* molybdenum disilicide (MoSi2) (space group P4/mmm, No. 123), cell parameters taken from MoAl2: DFT (r2SCAN) (remark: doubtful) mean magnitude of the group velocity on the Fermi surface 7.064 10⁵ m/s
* ScRhCu2 (space group P4/mmm): DFT (LDA) (remark: doubtful) mean magnitude of the group velocity on the Fermi surface 4.728 10⁵ m/s
* Sr2CaAu (space group P4mm, No. 99): MS-B86bl (remark: doubtful) mean magnitude of the group velocity on the Fermi surface 3.527 10⁵ m/s
* Ta2NbIn (space group P4/mmm): vdW-DF-cx (remark: doubtful) mean magnitude of the group velocity on the Fermi surface 3.396 10⁵ m/s
* Cu3Cd (space group Pm-3m): hybrid DFT (HSE06) (remark: doubtful) mean magnitude of the group velocity on the Fermi surface 12.48 10⁵ m/s
* Cu2InGa (space group P4/mmm, No. 123): DFT-PBEsol (remark: doubtful) mean magnitude of the group velocity on the Fermi surface 8.602 10⁵ m/s
* ScNb2Si (space group P4/mmm), on the lattice of ScNb2Al: hybrid DFT (HSE06) (remark: doubtful) mean magnitude of the group velocity on the Fermi surface 3.647 10⁵ m/s
* MgWRh2 (space group P4/mmm, No. 123), (100)-plane biaxial strain: +4.5%: DFT (LDA) (remark: doubtful) mean magnitude of the group velocity on the Fermi surface 4.575 10⁵ m/s
* LaCu (space group R-3m), on the lattice of SrCu: MS1 (remark: doubtful) mean magnitude of the group velocity on the Fermi surface 2.689 10⁵ m/s
* B2 RhIn: DFT-PBEsol mean magnitude of the group velocity on the Fermi surface 3.790 10⁵ m/s
* indium antimonide (InSb) (space group I41/amd, No. 141): DFT-PBEsol (remark: doubtful) mean magnitude of the group velocity on the Fermi surface 11.07 10⁵ m/s
* TaNbPd2 (space group P4/mmm, No. 123): MS0 (remark: doubtful) mean magnitude of the group velocity on the Fermi surface 4.911 10⁵ m/s
* tetrataenite (NiFe), (110)-plane biaxial strain: +0.5%: DFT-PBEsol (remark: doubtful) mean magnitude of the group velocity on the Fermi surface 4.508 10⁵ m/s
* α-Ta2C (space group P-3m1), +2.4% shear strain between [11-20] and [1-100]: WC (remark: doubtful) mean magnitude of the group velocity on the Fermi surface 4.010 10⁵ m/s
* BaRuTe (space group P-6m2, No. 187): N12 (remark: doubtful) mean magnitude of the group velocity on the Fermi surface 2.812 10⁵ m/s
* VTaNbIr (space group F-43m, No. 216), cell parameters taken from TiTaNbIr: optB88-vdW (remark: doubtful) mean magnitude of the group velocity on the Fermi surface 2.593 10⁵ m/s
* La2Cu (space group P-3m1): DFT (r2SCAN) (remark: doubtful) mean magnitude of the group velocity on the Fermi surface 3.426 10⁵ m/s, polarization-averaged intraband plasma energy 3.877 eV, basal-plane Drude plasma energy ħω_p 3.652 eV, product of resistivity and electron mean free path, averaged over directions 15.04 10⁻¹⁶ Ω m², basal-plane ρλ 16.63 10⁻¹⁶ Ω m²
* InSn3 (space group I4/mmm): DFT (r2SCAN) mean magnitude of the group velocity on the Fermi surface 12.82 10⁵ m/s, polarization-averaged intraband plasma energy 9.881 eV, basal-plane Drude plasma energy ħω_p 9.549 eV, bare c-axis plasma frequency ω_p,c 10.51 eV, product of resistivity and electron mean free path, averaged over directions 7.477 10⁻¹⁶ Ω m², basal-plane ρλ 8.025 10⁻¹⁶ Ω m²
* LaNi2Ge (space group R-3m, No. 166): rev-vdW-DF2 mean magnitude of the group velocity on the Fermi surface 4.082 10⁵ m/s
* TiZrZn2 (space group Fm-3m), on the lattice of HfZrZn2: vdW-DF-cx (remark: doubtful) mean magnitude of the group velocity on the Fermi surface 2.546 10⁵ m/s
* titanium monosilicide (TiSi) (space group P4/mmm, No. 123), cell parameters taken from TiAl: DFT (LDA) (remark: doubtful) mean magnitude of the group velocity on the Fermi surface 4.514 10⁵ m/s
* In2AgZn (space group Pm, No. 6): hybrid DFT (HSE06) (remark: doubtful) mean magnitude of the group velocity on the Fermi surface 12.14 10⁵ m/s
* TiTaWRh (space group F-43m, No. 216): rSCAN mean magnitude of the group velocity on the Fermi surface 3.866 10⁵ m/s
* Ru2RhPt (space group P2/m, No. 10): optB86b-vdW mean magnitude of the group velocity on the Fermi surface 4.405 10⁵ m/s